{"formula": "Cs2SnCl4I2", "sg": "I4/mmm", "xc": "DFT-PBEsol", "theoretical band gap [eV]": 1.16}
{"formula": "AlB2N3", "sg": "Imm2", "case": "at 6 GPa", "xc": "MN15", "theoretical band gap [eV]": 6.09}
{"formula": "As2F2O6Se", "sg": "P-3", "xc": "RS-DDH", "theoretical band gap [eV]": 4.83}
{"formula": "CdCuZn2", "sg": "P4/mmm", "case": "on the lattice of AgCuZn2", "xc": "DFT (LDA)", "theoretical band gap [eV]": 0.00}
{"formula": "AsP3Se2Te4", "sg": "Cm", "xc": "HSE06+D3(BJ)", "theoretical band gap [eV]": 0.66}
{"formula": "ordered AlP0.25As0.5Sb0.25", "sg": "P-4m2", "xc": "DFT-HSE06", "theoretical band gap [eV]": 1.67}
{"formula": "Ni2O4Si", "sg": "Fd-3m", "case": "-0.8% biaxial strain parallel to (110)", "xc": "DFT-HSE06", "theoretical band gap [eV]": 4.62}
{"formula": "ordered Mg0.25Zn0.75S0.75Se0.25", "sg": "Amm2", "xc": "AK13", "theoretical band gap [eV]": 3.47}
{"formula": "GeO7SiSnTi", "sg": "P1", "case": "using the SnHfSiGeO7 cell parameters", "xc": "r2SCAN+rVV10", "theoretical band gap [eV]": 1.86}
{"formula": "Hf3S6SeTaTe", "sg": "Cm", "xc": "M11-L", "theoretical band gap [eV]": 0.00}
{"formula": "TiNbGa2As2", "sg": "P4mm", "case": "on the lattice of TiNbSi2As2", "xc": "HISS", "theoretical band gap [eV]": 0.00}
{"formula": "titanium gold boride TiAuB", "sg": "Cmcm", "case": "using the TiCuB cell parameters", "xc": "r2SCAN+SOC", "theoretical band gap [eV]": 0.00}
{"formula": "MoSi", "sg": "P213", "xc": "DFT-r2SCAN", "theoretical band gap [eV]": 0.00}
{"formula": "barium mercury sulfide BaHgS2", "sg": "R-3m", "xc": "GW (G0W0@r2SCAN)", "theoretical band gap [eV]": 4.23}
{"formula": "gold niobium telluride Au3NbTe4", "sg": "P-43m", "case": "-2% biaxial strain parallel to (110)", "xc": "DFT (LDA)", "theoretical band gap [eV]": 0.91}
{"formula": "ordered AlP0.75As0.25", "sg": "P-4m2", "case": "+2% equibiaxial strain in (001), other strain components zero", "xc": "DD-RSH-CAM", "theoretical band gap [eV]": 2.22}